reaction of B(CH<sub>3</sub>)(NH<sub>2</sub>)<sub>2</sub> with NH<sub>3</sub> to form B(NH<sub>2</sub>)<sub>3</sub> and CH<sub>4</sub> in the gas phase | PW6B95-D3(BJ)//ωB97X-D3(BJ) (remark: the same calculation in ωB97M-V missed its lab check on activation energies) | activation enthalpy at 298 K (from separated reactants, singlet path): 206.6 kJ/mol
gas-phase abstraction Mo(PhEt)2 + CH3 → Mo(cyclo[C(CH2CH2)CHCHCHCHCH])(PhEt) + CH4, PhEt: ethylbenzene | PW6B95-D3(BJ)//ωB97X-D3(BJ) (remark: the same calculation in ωB97M-V missed its lab check on activation energies) | activation enthalpy at 298 K (from separated reactants, doublet path): 43.7 kJ/mol
gas-phase protolysis Nb((CH3)3CN)(N(CH3)2)3 + CH3OH → Nb((CH3)3CN)(N(CH3)2)2(CH3O) + HN(CH3)2 | PW6B95-D3(BJ)//ωB97X-D3(BJ) (remark: the same calculation in ωB97M-V missed its lab check on activation energies) | activation enthalpy at 298 K (from separated reactants, singlet path): -19.2 kJ/mol
reaction of Rh(CH<sub>3</sub>O)<sub>2</sub>F<sub>4</sub> with CH<sub>3</sub>OH to form Rh(CH<sub>3</sub>O)<sub>3</sub>F<sub>3</sub> and HF in the gas phase | ωB97M-V//ωB97X-D3(BJ) (remark: this method missed its lab check on activation energies) | activation enthalpy at 298 K (from separated reactants, quartet path): 30.5 kJ/mol
gas-phase abstraction Rh(MeCp)(chd) + O → Rh(cyclo[C(CH2)CHCHCHCH])(chd) + OH, chd: 1,3-cyclohexadiene | ωB97M-V//ωB97X-D3(BJ) (remark: this method missed its lab check on activation energies; the saddle lies below the separated products; a far lower saddle may exist) | activation enthalpy at 298 K (from separated reactants, triplet path): -83.9 kJ/mol
reaction of BH<sub>2</sub>Br with H<sub>2</sub> to form BH<sub>3</sub> and HBr in the gas phase | ωB97M-V//ωB97X-D3(BJ) (remark: this method missed its lab check on activation energies) | activation enthalpy at 298 K (from separated reactants, singlet path): 91.6 kJ/mol
ReCl<sub>5</sub> + SiH<sub>3</sub>N(CH<sub>3</sub>)<sub>2</sub> → Re(N(CH<sub>3</sub>)<sub>2</sub>)Cl<sub>4</sub> + SiH<sub>3</sub>Cl (ligand exchange, gas phase) | r2SCAN-D4//ωB97X-D3(BJ) (remark: not checked against measurements; strong spin-orbit coupling is left out) | activation enthalpy at 298 K (from separated reactants, triplet path): -10.2 kJ/mol
abstraction reaction Al(CH<sub>3</sub>)<sub>2</sub>Cl + Br → Al(CH<sub>2</sub>)(CH<sub>3</sub>)Cl + HBr in the gas phase | CCSD(T)//ωB97X-D3(BJ) (remark: the same calculation in ωB97M-V missed its lab check on activation energies; the saddle lies below the separated products; its basis overbinds saddles with such heavy atoms, so the barrier is probably too low) | activation enthalpy at 298 K (from separated reactants, doublet path): 30.1 kJ/mol
the gas-phase abstraction Ru(MeCp)2 + NH2 → Ru(cyclo[C(CH2)CHCHCHCH])(MeCp) + NH3 | r2SCAN-D4//ωB97X-D3(BJ) (remark: the same calculation in ωB97M-V missed its lab check on activation energies) | activation enthalpy at 298 K (from separated reactants, doublet path): 3.8 kJ/mol
the gas-phase oxidative addition Ir(CH2CHCH2)(CO)3 + HI → IrH(CH2CHCH2)I(CO)3 | PBE0-D3(BJ)//ωB97X-D3(BJ) (remark: the same calculation in ωB97M-V missed its lab check on activation energies; part of the path wasn't followed, so the barrier may be higher) | activation enthalpy at 298 K (from separated reactants, singlet path): 33.1 kJ/mol
gas-phase reaction of AlH(CH<sub>3</sub>)<sub>2</sub> with HN(CH<sub>3</sub>)<sub>2</sub> giving AlH(N(CH<sub>3</sub>)<sub>2</sub>)(CH<sub>3</sub>) and CH<sub>4</sub> | r2SCAN-D4//ωB97X-D3(BJ) (remark: the same calculation in ωB97M-V missed its lab check on activation energies) | activation enthalpy at 298 K (from separated reactants, singlet path): -12.9 kJ/mol
the gas-phase protolysis Ti(OH)Cl3 + H2O → Ti(OH)2Cl2 + HCl | PW6B95-D3(BJ)//ωB97X-D3(BJ) (remark: the same calculation in ωB97M-V missed its lab check on activation energies) | activation enthalpy at 298 K (from separated reactants, singlet path): 36.8 kJ/mol
ligand redistribution TaH<sub>3</sub>F<sub>2</sub>(g) + SiH<sub>4</sub>(g) → TaH<sub>4</sub>F(g) + SiH<sub>3</sub>F(g) | PW6B95-D3(BJ)//ωB97X-D3(BJ) (remark: not checked against measurements; the saddle lies below the separated products) | activation enthalpy at 298 K (from separated reactants, singlet path): 83.8 kJ/mol
bimolecular gas-phase O-transfer step from IrCl(CO)<sub>2</sub> + N<sub>2</sub>O to IrOCl(CO)<sub>2</sub> + N<sub>2</sub> | r2SCAN-D4//ωB97X-D3(BJ) (remark: the same calculation in ωB97M-V missed its lab check on activation energies; part of the path wasn't followed, so the barrier may be higher; strong spin-orbit coupling is left out; a far lower saddle may exist) | activation enthalpy at 298 K (from separated reactants, singlet path): 80.9 kJ/mol
protonolysis reaction AlCl3 + CH3C(O)OH → Al(CH3C(O)O)Cl2 + HCl in the gas phase | ωB97M-V//ωB97X-D3(BJ) (remark: this method missed its lab check on activation energies) | activation enthalpy at 298 K (from separated reactants, singlet path): -38.9 kJ/mol
reaction of SiHCl<sub>3</sub> with CH<sub>3</sub>SH to form SiCl<sub>3</sub>SCH<sub>3</sub> and H<sub>2</sub> in the gas phase | ωB97M-V//ωB97X-D3(BJ) (remark: this method missed its lab check on activation energies) | activation enthalpy at 298 K (from separated reactants, singlet path): 183.7 kJ/mol
gas-phase abstraction Mo((CH3)3CN)2Cl2 + H → Mo((CH3)3CN)2Cl + HCl | PW6B95-D3(BJ)//ωB97X-D3(BJ) (remark: the same calculation in ωB97M-V missed its lab check on activation energies) | activation enthalpy at 298 K (from separated reactants, doublet path): -16.8 kJ/mol
ligand redistribution BBr<sub>3</sub>(g) + GeH<sub>4</sub>(g) → BHBr<sub>2</sub>(g) + GeH<sub>3</sub>Br(g) | PBE0-D3(BJ)//ωB97X-D3(BJ) (remark: not checked against measurements) | activation enthalpy at 298 K (from separated reactants, singlet path): 75.4 kJ/mol
the gas-phase protolysis Ti(OH)2Br2 + H2O → Ti(OH)3Br + HBr | ωB97M-V//ωB97X-D3(BJ) (remark: this method missed its lab check on activation energies) | activation enthalpy at 298 K (from separated reactants, singlet path): 20.4 kJ/mol
the gas-phase oxidative addition RhCp + H2S → RhHCp(SH) | PW6B95-D3(BJ)//ωB97X-D3(BJ) (remark: the same calculation in ωB97M-V missed its lab check on activation energies; spin-contaminated) | activation enthalpy at 298 K (from separated reactants, singlet path): -61.7 kJ/mol
gas-phase oxygen transfer Mo(EtCp)2 + N2O → MoO(EtCp)2 + N2 | PBE0-D3(BJ)//ωB97X-D3(BJ) (remark: the same calculation in ωB97M-V missed its lab check on activation energies; a far lower saddle may exist) | activation enthalpy at 298 K (from separated reactants, triplet path): 1.3 kJ/mol
gas-phase ligand exchange MoO2(acac)2 + Al(CH3)3 → MoO2(acac)(CH3) + Al(acac)(CH3)2, acac: acetylacetonate | r2SCAN-D4//ωB97X-D3(BJ) (remark: not checked against measurements) | activation enthalpy at 298 K (from separated reactants, singlet path): -18.5 kJ/mol
gas-phase protolysis TaH3Cp2 + HCl → TaH3CpCl + CpH | PW6B95-D3(BJ)//ωB97X-D3(BJ) (remark: the same calculation in ωB97M-V missed its lab check on activation energies) | activation enthalpy at 298 K (from separated reactants, singlet path): 153.9 kJ/mol
gas-phase abstraction Rh(MeCp)(chd) + O → Rh(cyclo[CH2CHCHCHCHCH])(MeCp) + OH, chd: 1,3-cyclohexadiene | PBE0-D3(BJ)//ωB97X-D3(BJ) (remark: the same calculation in ωB97M-V missed its lab check on activation energies; the saddle lies below the separated products) | activation enthalpy at 298 K (from separated reactants, triplet path): -161.9 kJ/mol
reaction NiCl<sub>2</sub> + HN(CH<sub>3</sub>)<sub>2</sub> → Ni(N(CH<sub>3</sub>)<sub>2</sub>)Cl + HCl in the gas phase | CCSD(T)//ωB97X-D3(BJ) (remark: the same calculation in ωB97M-V missed its lab check on activation energies; the saddle lies below the separated products; its basis overbinds saddles with such heavy atoms, so the barrier is probably too low) | activation enthalpy at 298 K (from separated reactants, triplet path): 39.5 kJ/mol
gas-phase oxygen transfer Ru(CH3)Cp(CO) + N2O → RuO(CH3)Cp(CO) + N2 | r2SCAN-D4//ωB97X-D3(BJ) (remark: the same calculation in ωB97M-V missed its lab check on activation energies; spin-contaminated; a far lower saddle may exist) | activation enthalpy at 298 K (from separated reactants, singlet path): 17.6 kJ/mol
Nb(CH<sub>3</sub>)<sub>3</sub>Cl<sub>2</sub> + SiH<sub>3</sub>N(CH<sub>3</sub>)<sub>2</sub> → Nb(N(CH<sub>3</sub>)<sub>2</sub>)(CH<sub>3</sub>)<sub>2</sub>Cl<sub>2</sub> + SiH<sub>3</sub>CH<sub>3</sub> (ligand exchange, gas phase) | r2SCAN-D4//ωB97X-D3(BJ) (remark: not checked against measurements) | activation enthalpy at 298 K (from separated reactants, singlet path): 82.6 kJ/mol
the gas-phase protolysis Ta(NH2)Cl4 + NH3 → Ta(NH2)2Cl3 + HCl | CCSD(T)//ωB97X-D3(BJ) (remark: the same calculation in ωB97M-V missed its lab check on activation energies; its basis overbinds saddles with such heavy atoms, so the barrier is probably too low) | activation enthalpy at 298 K (from separated reactants, singlet path): 42.1 kJ/mol
reaction of BBr<sub>3</sub> with CH<sub>3</sub>CH<sub>2</sub>OH to form BBr<sub>2</sub>OCH<sub>2</sub>CH<sub>3</sub> and HBr in the gas phase | PW6B95-D3(BJ)//ωB97X-D3(BJ) (remark: the same calculation in ωB97M-V missed its lab check on activation energies) | activation enthalpy at 298 K (from separated reactants, singlet path): 6.2 kJ/mol
gas-phase ligand exchange Cu(P(CH3)3)(acac) + Zn(C2H5)2 → Cu(P(CH3)3)(C2H5) + Zn(C2H5)(acac), acac: acetylacetonate | PBE0-D3(BJ)//ωB97X-D3(BJ) (remark: not checked against measurements; the saddle lies below the separated products; a lower saddle may exist) | activation enthalpy at 298 K (from separated reactants, singlet path): -23.2 kJ/mol
reaction of VCl<sub>4</sub> with H<sub>2</sub>O<sub>2</sub> to form V(OOH)Cl<sub>3</sub> and HCl in the gas phase | PBE0-D3(BJ)//ωB97X-D3(BJ) (remark: the same calculation in ωB97M-V missed its lab check on activation energies) | activation enthalpy at 298 K (from separated reactants, doublet path): 15.3 kJ/mol
ligand redistribution WH(O)F<sub>3</sub>(g) + AlH<sub>3</sub>(g) → WH<sub>2</sub>(O)F<sub>2</sub>(g) + AlH<sub>2</sub>F(g) | PBE0-D3(BJ)//ωB97X-D3(BJ) (ωB97X-V for some structures) (remark: not checked against measurements; the saddle lies below the separated products) | activation enthalpy at 298 K (from separated reactants, singlet path): -83.5 kJ/mol